First-principles data

Formula, Symmetry, Theory, Remark, Result, experiment
Li2GeTeO6, No. 146, r2SCAN+rVV10, -, mean sound velocity (Debye average) 2.95 km/s; highest acoustic velocity v_max over all propagation directions 7.56 km/s; speed of the slowest acoustic mode in its slowest direction 1.66 km/s; longitudinal acoustic impedance of the polycrystalline aggregate 28.2 MRayl; minimum lattice thermal conductivity at room temperature (Cahill model) 1.16 W/(m K), -
Li2HfN2, No. 164, hybrid DFT (HSE06), -, theoretical smallest direct gap 3.88 eV; crystallographic density Dx 7.43 g/cm^3; decomposition energy ΔEd (compound minus competing phases) -113 meV atom⁻¹, -
Ag2HfS3, No. 15, hybrid DFT (HSE06), -, theoretical smallest direct gap 1.25 eV, -
CuTa2S6, No. 12, rev-vdW-DF2, -, crystallographic density Dx 5.91 g/cm^3; decomposition energy ΔEd (compound minus competing phases) 61 meV atom⁻¹; density of states at the Fermi level 0.48 per eV per atom, -
Na3Al2Sn2Bi, No. 36, r2SCAN+rVV10, -, atomic volume 26.9 A^3/atom, -
scheelite LuPO4, -, "PBEsol, quasi-harmonic to first order", -, "direction-averaged linear CTE at room temperature from PBEsol 7.4 ppm/K; average αL (PBEsol, 300–1000 K) 8.7 ppm/K; mode-averaged Grüneisen parameter at room temperature calculated with the PBEsol functional 1.43", "LuPO4 (zircon, I41/amd): linear thermal expansion coefficient 6.2 10⁻⁶/K (293 to 1273 K, dilatometer)"
Sr2RuH4, No. 139, the learned potential PET-MAD, -, energy above this phase of the most stable alternative polymorph from a structure search 1 meV atom⁻¹, -
Sc2Fe3Co, R-3m, DFT (r2SCAN), -, magnetic moment per atom 1.13 Bohr magnetons per atom, -
KPbIF4, No. 107, DFT (r2SCAN), -, magnetic moment per atom 0.00 Bohr magnetons per atom, -
BaCu2O4, No. 69, DFT (r2SCAN), -, atomic volume 15.7 A^3/atom, -
V3Mn3BeGe2, No. 189, DFT (r2SCAN), -, atomic volume 13.4 A^3/atom, -
SrRh3Si2, P6/mmm, DFT (r2SCAN), -, crystallographic density Dx 7.51 g/cm^3; decomposition energy ΔEd (compound minus competing phases) -59 meV atom⁻¹; E_coh per atom 5.51 eV atom⁻¹; density of states at the Fermi level 0.29 per eV per atom, -
AgNiF4, No. 14, hybrid DFT (HSE06), -, bandgap calculated with the HSE06 hybrid functional 0.18 eV, -
Mg2Cd3S5, No. 156, r2SCAN+rVV10, -, atomic volume 24.0 A^3/atom, -
KBaCu4O4, No. 119, DFT (PBEsol), the magnetic order is undecided, largest atomic magnetic moment 0.15 Bohr magnetons; saturation magnetisation μ_0M_s 0.07 T; absolute DOS spin polarization at EF 60 %; energy of the lowest non-ferromagnetic order relative to the ferromagnetic state 4 meV per magnetic atom, -
CeAuIn, No. 189, DFT (PBE), -, largest atomic magnetic moment 0.84 Bohr magnetons; saturation magnetisation μ_0M_s 0.14 T; absolute DOS spin polarization at EF 81 %; energy of the lowest non-ferromagnetic order relative to the ferromagnetic state 1 meV per magnetic atom, -